First-principles data

Task: estimate the r²SCAN result for an O atom (bonded to 3 Ga; 3.89 Å from the defect) at interstitial H (charge -1; as a hydroxyl; nearest metals Ga at 2.4 Å, Ga at 2.4 Å, Ga at 2.6 Å, Ga at 2.6 Å and Ga at 2.6 Å) in a-Ga2O3 (remark: not checked against measurements; a learned potential made the glass; metals trap two of the electrons; includes a lasting rearrangement of the glass; without the cell's charged background, about 0.2 eV higher per unit of positive charge; with the core hole its sign may differ).
Answer: O 1s binding energy shift without final-state effects, relative to the O average in the defect-free film 0.49 eV and defect-induced initial-state shift in the O 1s binding energy of the same atom 0.02 eV

Task: estimate the r²SCAN result for Y at the coincidence-site interface joining Mo(110) to TiN(001) (areal solute density 1/0.84 nm⁻², commensurate 12:10 surface cells, θ = 26.2°, ε(TiN) = -1.9%, -4.1%) (remark: not checked against measurements; an idealized interface, with no sites tried inside the TiN; the fracture surfaces are metastable).
Answer: free-surface segregation energy of a solute from a substitutional site in bulk Mo to the Mo fracture surface (negative if bound) -3.38 eV

Task: estimate the TASK on r²SCAN geometries result for rhombohedral InGaZnO4 (R3m) with Re substituting for 11.1% of the In (1.4×10²¹ dopants per cm³) (Ga and Zn on separate crystal planes, periodically arranged neutral dopants, cell fixed to the undoped r2SCAN one, spin-orbit interaction omitted) (remark: not checked against measurements).
Answer: mean energy of the minority-spin Re d level in the conduction band above the valence band edge 4.22 eV, onset of the minority-spin Re d-derived conduction-band states above the VBM 4.11 eV, maximum energy of the minority-spin Re d level within the conduction band above the VBM 4.44 eV, occupied fraction of the Re d-derived minority-spin level inside the conduction band 0.0 % and Re site projection of the spin-minority Re d-derived conduction-band state 76 %

Task: estimate the PBEsol on r²SCAN+rVV10 geometries result for a (111) superlattice of perovskite SrZrO3 and BaZrO3 (3 and 1 cation planes in turn, stress-free, space group P21, pseudocubic axes a ≤ b ≤ c) (remark: this method missed its lab check).
Answer: optical dielectric constant ε_opt (E ∥ a) 4.73, b-axis optical permittivity 4.75 and high-frequency dielectric constant along c 4.75